Within DFT-r2SCAN, Nb3IrPt2 (P4/mmm) is found to have a N(E$_{F}$) with SOC of 0.61 per eV per atom and a cohesive energy with SOC of 6.63 eV per atom.
Within r2SCAN+rVV10, Ba$_{6}$RhS$_{2}$I$_{3}$ (No. 12) is found to have a N(E$_{F}$) with SOC of 0.43 per eV per atom.
CeOs$_{2}$Si$_{2}$ (No. 139) was studied in DFT-r2SCAN, where its N(E$_{F}$) with SOC equals 0.86 per eV per atom.
Within DFT-r2SCAN, Nb$_{5}$CuSn$_{3}$ (No. 193) is found to have a N(E$_{F}$) with SOC of 0.48 per eV per atom.
Sr$_{2}$Pt$_{4}$CuP$_{3}$ (No. 115) was studied in DFT-r2SCAN, where its N(E$_{F}$) with SOC equals 0.40 per eV per atom.
Within DFT-r2SCAN, Ca3Co4Sn13 (Pm-3n) is found to have a N(E$_{F}$) with SOC of 0.54 per eV per atom.
Within DFT-r2SCAN, Tb3ReB7 (Cmcm) is found to have a N(E$_{F}$) with SOC of 0.32 per eV per atom.
Y$_{3}$PTe$_{2}$ (No. 12) was studied in r2SCAN+rVV10, where its N(E$_{F}$) with SOC equals 0.42 per eV per atom.
Within r2SCAN+rVV10, PdInBi$_{3}$ (No. 12) is found to have a N(E$_{F}$) with SOC of 0.44 per eV per atom.
Nb$_{6}$IrAl (No. 200) was studied in DFT-r2SCAN, where its N(E$_{F}$) with SOC equals 0.78 per eV per atom and its cohesive energy with SOC equals 6.40 eV per atom.
Mo$_{2}$Ni$_{6}$Ir (No. 69) was studied in DFT-r2SCAN, where its N(E$_{F}$) with SOC equals 0.95 per eV per atom.
WMoCr$_{4}$ (No. 216) was studied in DFT-r2SCAN, where its N(E$_{F}$) with SOC equals 1.32 per eV per atom.
CaSc4Au5 (P4/mmm) was studied in DFT-r2SCAN, where its N(E$_{F}$) with SOC equals 0.55 per eV per atom.
Ti$_{2}$TaZn (No. 123) was studied in DFT-r2SCAN, where its N(E$_{F}$) with SOC equals 0.68 per eV per atom and its cohesive energy with SOC equals 4.64 eV per atom.
Pd3PtTe (C2/m) was studied in DFT-r2SCAN, where its N(E$_{F}$) with SOC equals 0.60 per eV per atom.
In$_{5}$Ga$_{2}$Bi$_{5}$ (No. 12) was studied in r2SCAN+rVV10, where its N(E$_{F}$) with SOC equals 0.42 per eV per atom.
HfPd$_{2}$Zn$_{3}$ (No. 191) was studied in DFT-r2SCAN, where its N(E$_{F}$) with SOC equals 0.59 per eV per atom.
TaMoPt$_{2}$ (No. 139) was studied in DFT-r2SCAN, where its N(E$_{F}$) with SOC equals 0.67 per eV per atom.
Hf3Zr3PtBi2 (P-62m) was studied in DFT-r2SCAN, where its N(E$_{F}$) with SOC equals 0.56 per eV per atom.
Within DFT-r2SCAN, HfZrNiAs (No. 11) is found to have a N(E$_{F}$) with SOC of 0.47 per eV per atom.
Ta3Mo2Fe (P4/mmm) was studied in DFT-r2SCAN, where its N(E$_{F}$) with SOC equals 0.55 per eV per atom.
BaZnInSn$_{2}$ (No. 119) was studied in DFT-r2SCAN, where its N(E$_{F}$) with SOC equals 0.24 per eV per atom.
Zr$_{3}$Pd$_{2}$PtZn$_{3}$ (No. 189) was studied in DFT-r2SCAN, where its N(E$_{F}$) with SOC equals 0.57 per eV per atom.
SrAu$_{3}$Al$_{2}$ (No. 63) was studied in DFT-r2SCAN, where its N(E$_{F}$) with SOC equals 0.37 per eV per atom.